DFT results

compound & space group & system & method & result \\
\hline
CaBeC & Pnma & - & r2SCAN, harmonic & lowest Γ-point optical phonon frequency (r2SCAN, negative if imaginary) 35 1/cm; largest vibrational wavenumber at the Brillouin-zone centre (r2SCAN, LO shift omitted) 856 1/cm; lowest cell-doubling phonon frequency (r2SCAN, negative if imaginary) 31 1/cm; largest-magnitude imaginary frequency in the r2SCAN phonon spectrum (shown as negative, 0 if none) 0 1/cm; highest lattice vibrational frequency from the r2SCAN meta-GGA 873 1/cm; mean vibrational frequency from the r²SCAN functional 423 1/cm \\
TlWF$_7$ & P3 & - & r2SCAN, harmonic & lowest Γ-point optical phonon frequency (r2SCAN, negative if imaginary) 8 1/cm; largest vibrational wavenumber at the Brillouin-zone centre (r2SCAN, LO shift omitted) 700 1/cm; lowest cell-doubling phonon frequency (r2SCAN, negative if imaginary) -26 1/cm; largest-magnitude imaginary frequency in the r2SCAN phonon spectrum (shown as negative, 0 if none) -26 1/cm; highest lattice vibrational frequency from the r2SCAN meta-GGA 701 1/cm \\
PdPtBr$_4$ & R$\bar{3}$ & - & r2SCAN+rVV10, harmonic & lowest Γ-point optical phonon frequency (r2SCAN, negative if imaginary) 36 1/cm; largest vibrational wavenumber at the Brillouin-zone centre (r2SCAN, LO shift omitted) 255 1/cm; lowest cell-doubling phonon frequency (r2SCAN, negative if imaginary) 25 1/cm; largest-magnitude imaginary frequency in the r2SCAN phonon spectrum (shown as negative, 0 if none) 0 1/cm; highest lattice vibrational frequency from the r2SCAN meta-GGA 255 1/cm; mean vibrational frequency from the r²SCAN functional 135 1/cm \\
Ba$_2$Sr$_2$Ta$_2$O$_9$ & P$\bar{3}$m1 & - & r2SCAN, harmonic & lowest Γ-point optical phonon frequency (r2SCAN, negative if imaginary) -113 1/cm; largest vibrational wavenumber at the Brillouin-zone centre (r2SCAN, LO shift omitted) 843 1/cm; lowest cell-doubling phonon frequency (r2SCAN, negative if imaginary) -132 1/cm; largest-magnitude imaginary frequency in the r2SCAN phonon spectrum (shown as negative, 0 if none) -132 1/cm; highest lattice vibrational frequency from the r2SCAN meta-GGA 860 1/cm \\
KAgS & P6$_3$/mmc & element: K & r2SCAN, harmonic & lowest Γ-point optical phonon frequency (r2SCAN, negative if imaginary) 53 1/cm; largest vibrational wavenumber at the Brillouin-zone centre (r2SCAN, LO shift omitted) 204 1/cm; lowest cell-doubling phonon frequency (r2SCAN, negative if imaginary) 35 1/cm; largest-magnitude imaginary frequency in the r2SCAN phonon spectrum (shown as negative, 0 if none) 0 1/cm; highest lattice vibrational frequency from the r2SCAN meta-GGA 287 1/cm; mean vibrational frequency from the r²SCAN functional 132 1/cm \\
PdSeCl & C2/m & - & r2SCAN+rVV10, harmonic & lowest Γ-point optical phonon frequency (r2SCAN, negative if imaginary) 46 1/cm; largest vibrational wavenumber at the Brillouin-zone centre (r2SCAN, LO shift omitted) 292 1/cm; lowest cell-doubling phonon frequency (r2SCAN, negative if imaginary) 17 1/cm; largest-magnitude imaginary frequency in the r2SCAN phonon spectrum (shown as negative, 0 if none) 0 1/cm; highest lattice vibrational frequency from the r2SCAN meta-GGA 295 1/cm; mean vibrational frequency from the r²SCAN functional 168 1/cm \\
RbBa$_2$Nb$_3$O$_{10}$ & Amm2 & - & r2SCAN, harmonic & lowest Γ-point optical phonon frequency (r2SCAN, negative if imaginary) -152 1/cm; largest vibrational wavenumber at the Brillouin-zone centre (r2SCAN, LO shift omitted) 891 1/cm; lowest cell-doubling phonon frequency (r2SCAN, negative if imaginary) -150 1/cm; largest-magnitude imaginary frequency in the r2SCAN phonon spectrum (shown as negative, 0 if none) -152 1/cm; highest lattice vibrational frequency from the r2SCAN meta-GGA 917 1/cm \\
Li$_2$Hf$_3$O$_7$ & P6$_3$ & - & r2SCAN, harmonic & lowest Γ-point optical phonon frequency (r2SCAN, negative if imaginary) 108 1/cm; largest vibrational wavenumber at the Brillouin-zone centre (r2SCAN, LO shift omitted) 791 1/cm; lowest cell-doubling phonon frequency (r2SCAN, negative if imaginary) 59 1/cm; largest-magnitude imaginary frequency in the r2SCAN phonon spectrum (shown as negative, 0 if none) 0 1/cm; highest lattice vibrational frequency from the r2SCAN meta-GGA 803 1/cm; mean vibrational frequency from the r²SCAN functional 372 1/cm \\
KNaHgTe$_2$ & I$\bar{4}$m2 & element: K & r2SCAN, harmonic & lowest Γ-point optical phonon frequency (r2SCAN, negative if imaginary) 51 1/cm; largest vibrational wavenumber at the Brillouin-zone centre (r2SCAN, LO shift omitted) 201 1/cm; lowest cell-doubling phonon frequency (r2SCAN, negative if imaginary) 8 1/cm; largest-magnitude imaginary frequency in the r2SCAN phonon spectrum (shown as negative, 0 if none) 0 1/cm; highest lattice vibrational frequency from the r2SCAN meta-GGA 207 1/cm; mean vibrational frequency from the r²SCAN functional 91 1/cm \\
PdBr$_2$ & C2/m & - & r2SCAN+rVV10, harmonic & lowest Γ-point optical phonon frequency (r2SCAN, negative if imaginary) 33 1/cm; largest vibrational wavenumber at the Brillouin-zone centre (r2SCAN, LO shift omitted) 249 1/cm; lowest cell-doubling phonon frequency (r2SCAN, negative if imaginary) 11 1/cm; largest-magnitude imaginary frequency in the r2SCAN phonon spectrum (shown as negative, 0 if none) 0 1/cm; highest lattice vibrational frequency from the r2SCAN meta-GGA 265 1/cm; mean vibrational frequency from the r²SCAN functional 133 1/cm \\
RbOH·2H$_2$O & I4mm & - & r2SCAN+rVV10, harmonic & lowest Γ-point optical phonon frequency (r2SCAN, negative if imaginary) 100 1/cm; largest vibrational wavenumber at the Brillouin-zone centre (r2SCAN, LO shift omitted) 3775 1/cm; lowest cell-doubling phonon frequency (r2SCAN, negative if imaginary) 43 1/cm; largest-magnitude imaginary frequency in the r2SCAN phonon spectrum (shown as negative, 0 if none) 0 1/cm; highest lattice vibrational frequency from the r2SCAN meta-GGA 3778 1/cm; mean vibrational frequency from the r²SCAN functional 1052 1/cm \\
H1 K2 Nb1 O3 & I4mm & - & r2SCAN, harmonic & lowest Γ-point optical phonon frequency (r2SCAN, negative if imaginary) -86 1/cm; largest vibrational wavenumber at the Brillouin-zone centre (r2SCAN, LO shift omitted) 1062 1/cm; lowest cell-doubling phonon frequency (r2SCAN, negative if imaginary) -83 1/cm; largest-magnitude imaginary frequency in the r2SCAN phonon spectrum (shown as negative, 0 if none) -86 1/cm; highest lattice vibrational frequency from the r2SCAN meta-GGA 1148 1/cm \\
LiSr$_2$Mg$_2$N$_3$ & P3m1 & - & r2SCAN+rVV10, harmonic & lowest Γ-point optical phonon frequency (r2SCAN, negative if imaginary) 92 1/cm; largest vibrational wavenumber at the Brillouin-zone centre (r2SCAN, LO shift omitted) 553 1/cm; lowest cell-doubling phonon frequency (r2SCAN, negative if imaginary) 49 1/cm; largest-magnitude imaginary frequency in the r2SCAN phonon spectrum (shown as negative, 0 if none) 0 1/cm; highest lattice vibrational frequency from the r2SCAN meta-GGA 590 1/cm; mean vibrational frequency from the r²SCAN functional 310 1/cm \\
CsTl3F4 & R3m & - & r2SCAN, harmonic & lowest Γ-point optical phonon frequency (r2SCAN, negative if imaginary) 23 1/cm; largest vibrational wavenumber at the Brillouin-zone centre (r2SCAN, LO shift omitted) 183 1/cm; lowest cell-doubling phonon frequency (r2SCAN, negative if imaginary) 11 1/cm; highest lattice vibrational frequency from the r2SCAN meta-GGA 289 1/cm \\
Ba2HfTiO6 & Fm-3m & - & r2SCAN, harmonic & lowest Γ-point optical phonon frequency (r2SCAN, negative if imaginary) 123 1/cm; largest vibrational wavenumber at the Brillouin-zone centre (r2SCAN, LO shift omitted) 786 1/cm; lowest cell-doubling phonon frequency (r2SCAN, negative if imaginary) 90 1/cm; largest-magnitude imaginary frequency in the r2SCAN phonon spectrum (shown as negative, 0 if none) 0 1/cm; highest lattice vibrational frequency from the r2SCAN meta-GGA 786 1/cm; mean vibrational frequency from the r²SCAN functional 296 1/cm \\
Be$_3$As$_2$ & I$\bar{4}$2d & - & r2SCAN, harmonic & lowest Γ-point optical phonon frequency (r2SCAN, negative if imaginary) 102 1/cm; largest vibrational wavenumber at the Brillouin-zone centre (r2SCAN, LO shift omitted) 600 1/cm; lowest cell-doubling phonon frequency (r2SCAN, negative if imaginary) 70 1/cm; largest-magnitude imaginary frequency in the r2SCAN phonon spectrum (shown as negative, 0 if none) 0 1/cm; highest lattice vibrational frequency from the r2SCAN meta-GGA 604 1/cm; mean vibrational frequency from the r²SCAN functional 314 1/cm \\
Ag2BiTeI3 & Pm & - & r2SCAN+rVV10, harmonic & lowest Γ-point optical phonon frequency (r2SCAN, negative if imaginary) 22 1/cm; largest vibrational wavenumber at the Brillouin-zone centre (r2SCAN, LO shift omitted) 148 1/cm; lowest cell-doubling phonon frequency (r2SCAN, negative if imaginary) 11 1/cm; largest-magnitude imaginary frequency in the r2SCAN phonon spectrum (shown as negative, 0 if none) 0 1/cm; highest lattice vibrational frequency from the r2SCAN meta-GGA 151 1/cm; mean vibrational frequency from the r²SCAN functional 79 1/cm \\
Ca2Si & Fm-3m & - & r2SCAN, harmonic & lowest Γ-point optical phonon frequency (r2SCAN, negative if imaginary) 194 1/cm; largest vibrational wavenumber at the Brillouin-zone centre (r2SCAN, LO shift omitted) 227 1/cm; lowest cell-doubling phonon frequency (r2SCAN, negative if imaginary) 79 1/cm; largest-magnitude imaginary frequency in the r2SCAN phonon spectrum (shown as negative, 0 if none) 0 1/cm; highest lattice vibrational frequency from the r2SCAN meta-GGA 292 1/cm; mean vibrational frequency from the r²SCAN functional 176 1/cm \\
(H$_3$O)Cl·H$_2$O & Pm & - & r2SCAN+rVV10, harmonic & lowest Γ-point optical phonon frequency (r2SCAN, negative if imaginary) 115 1/cm; largest vibrational wavenumber at the Brillouin-zone centre (r2SCAN, LO shift omitted) 3448 1/cm; lowest cell-doubling phonon frequency (r2SCAN, negative if imaginary) -14 1/cm; highest lattice vibrational frequency from the r2SCAN meta-GGA 3523 1/cm \\
BiHfTaS$_6$ & R3 & - & r2SCAN+rVV10, harmonic & lowest Γ-point optical phonon frequency (r2SCAN, negative if imaginary) 29 1/cm; largest vibrational wavenumber at the Brillouin-zone centre (r2SCAN, LO shift omitted) 361 1/cm; lowest cell-doubling phonon frequency (r2SCAN, negative if imaginary) 24 1/cm; largest-magnitude imaginary frequency in the r2SCAN phonon spectrum (shown as negative, 0 if none) 0 1/cm; highest lattice vibrational frequency from the r2SCAN meta-GGA 362 1/cm; mean vibrational frequency from the r²SCAN functional 197 1/cm \\
NaGeAsO$_5$ & C2/c & - & r2SCAN, harmonic & lowest Γ-point optical phonon frequency (r2SCAN, negative if imaginary) 96 1/cm; largest vibrational wavenumber at the Brillouin-zone centre (r2SCAN, LO shift omitted) 891 1/cm; lowest cell-doubling phonon frequency (r2SCAN, negative if imaginary) 69 1/cm; largest-magnitude imaginary frequency in the r2SCAN phonon spectrum (shown as negative, 0 if none) 0 1/cm; highest lattice vibrational frequency from the r2SCAN meta-GGA 899 1/cm; mean vibrational frequency from the r²SCAN functional 410 1/cm \\
Pd2GaSn & P63/mmc & - & r2SCAN, harmonic & lowest Γ-point optical phonon frequency (r2SCAN, negative if imaginary) 45 1/cm; largest vibrational wavenumber at the Brillouin-zone centre (r2SCAN, LO shift omitted) 198 1/cm; lowest cell-doubling phonon frequency (r2SCAN, negative if imaginary) 32 1/cm; largest-magnitude imaginary frequency in the r2SCAN phonon spectrum (shown as negative, 0 if none) 0 1/cm; highest lattice vibrational frequency from the r2SCAN meta-GGA 211 1/cm; mean vibrational frequency from the r²SCAN functional 124 1/cm \\
Tl2CdSnSe4 & I-42m & - & r2SCAN+rVV10, harmonic & lowest Γ-point optical phonon frequency (r2SCAN, negative if imaginary) 25 1/cm; largest vibrational wavenumber at the Brillouin-zone centre (r2SCAN, LO shift omitted) 241 1/cm; lowest cell-doubling phonon frequency (r2SCAN, negative if imaginary) 17 1/cm; largest-magnitude imaginary frequency in the r2SCAN phonon spectrum (shown as negative, 0 if none) 0 1/cm; highest lattice vibrational frequency from the r2SCAN meta-GGA 249 1/cm; mean vibrational frequency from the r²SCAN functional 102 1/cm \\
ScCoH$_6$ & F$\bar{4}$3m & - & r2SCAN, harmonic & lowest Γ-point optical phonon frequency (r2SCAN, negative if imaginary) 232 1/cm; largest vibrational wavenumber at the Brillouin-zone centre (r2SCAN, LO shift omitted) 1973 1/cm; lowest cell-doubling phonon frequency (r2SCAN, negative if imaginary) 107 1/cm; largest-magnitude imaginary frequency in the r2SCAN phonon spectrum (shown as negative, 0 if none) 0 1/cm; highest lattice vibrational frequency from the r2SCAN meta-GGA 2006 1/cm; mean vibrational frequency from the r²SCAN functional 935 1/cm \\
LiNbN$_2$ & P3m1 & - & r2SCAN, harmonic & lowest Γ-point optical phonon frequency (r2SCAN, negative if imaginary) -39 1/cm; largest vibrational wavenumber at the Brillouin-zone centre (r2SCAN, LO shift omitted) 680 1/cm; lowest cell-doubling phonon frequency (r2SCAN, negative if imaginary) -116 1/cm; largest-magnitude imaginary frequency in the r2SCAN phonon spectrum (shown as negative, 0 if none) -116 1/cm; highest lattice vibrational frequency from the r2SCAN meta-GGA 742 1/cm \\
Zr2N2S & P-3m1 & element: N & r2SCAN+rVV10, harmonic & lowest Γ-point optical phonon frequency (r2SCAN, negative if imaginary) 164 1/cm; largest vibrational wavenumber at the Brillouin-zone centre (r2SCAN, LO shift omitted) 594 1/cm; lowest cell-doubling phonon frequency (r2SCAN, negative if imaginary) 81 1/cm; largest-magnitude imaginary frequency in the r2SCAN phonon spectrum (shown as negative, 0 if none) 0 1/cm; highest lattice vibrational frequency from the r2SCAN meta-GGA 709 1/cm; mean vibrational frequency from the r²SCAN functional 348 1/cm \\
Ba2TiPoO6 & Fm-3m & - & r2SCAN, harmonic & lowest Γ-point optical phonon frequency (r2SCAN, negative if imaginary) -108 1/cm; largest vibrational wavenumber at the Brillouin-zone centre (r2SCAN, LO shift omitted) 739 1/cm; lowest cell-doubling phonon frequency (r2SCAN, negative if imaginary) -107 1/cm; largest-magnitude imaginary frequency in the r2SCAN phonon spectrum (shown as negative, 0 if none) -108 1/cm; highest lattice vibrational frequency from the r2SCAN meta-GGA 739 1/cm; octahedral rotation mode frequency (r2SCAN, negative means imaginary) -26 1/cm \\
Fr$_2$Ac$_3$SbPo$_4$ & R$\bar{3}$m & - & r2SCAN+rVV10, harmonic & lowest Γ-point optical phonon frequency (r2SCAN, negative if imaginary) 19 1/cm; largest vibrational wavenumber at the Brillouin-zone centre (r2SCAN, LO shift omitted) 131 1/cm; lowest cell-doubling phonon frequency (r2SCAN, negative if imaginary) 11 1/cm; largest-magnitude imaginary frequency in the r2SCAN phonon spectrum (shown as negative, 0 if none) 0 1/cm; highest lattice vibrational frequency from the r2SCAN meta-GGA 136 1/cm; mean vibrational frequency from the r²SCAN functional 66 1/cm \\
LaNiPt4 & P-6m2 & - & r2SCAN, harmonic & lowest Γ-point optical phonon frequency (r2SCAN, negative if imaginary) 51 1/cm; largest vibrational wavenumber at the Brillouin-zone centre (r2SCAN, LO shift omitted) 230 1/cm; lowest cell-doubling phonon frequency (r2SCAN, negative if imaginary) 13 1/cm; largest-magnitude imaginary frequency in the r2SCAN phonon spectrum (shown as negative, 0 if none) 0 1/cm; highest lattice vibrational frequency from the r2SCAN meta-GGA 252 1/cm; mean vibrational frequency from the r²SCAN functional 122 1/cm \\
TlRa$_2$PaO$_6$ & R$\bar{3}$ & - & r2SCAN, harmonic & lowest Γ-point optical phonon frequency (r2SCAN, negative if imaginary) 8 1/cm; largest vibrational wavenumber at the Brillouin-zone centre (r2SCAN, LO shift omitted) 697 1/cm; lowest cell-doubling phonon frequency (r2SCAN, negative if imaginary) 44 1/cm; largest-magnitude imaginary frequency in the r2SCAN phonon spectrum (shown as negative, 0 if none) 0 1/cm; highest lattice vibrational frequency from the r2SCAN meta-GGA 697 1/cm; mean vibrational frequency from the r²SCAN functional 226 1/cm \\